Calculated properties

Crystal  System  Theory  Remark  q_Bader of the reacting Pt atom at the transition state [e]  q_Bader of the reacting C atom at the transition state [e]  q_Bader of the reacting H atom at the transition state [e]
bare Pt(111)  reaction RuCpEt(CO)2 → C9H9O2Ru* + H* (by C-H scission; RuCpEt(CO)2 = dicarbonyl(cyclopentadienyl)(ethyl)ruthenium), 1.07 nm² cell  r2SCAN+rVV10  its electronic state is in doubt  0.04  -0.16  0.08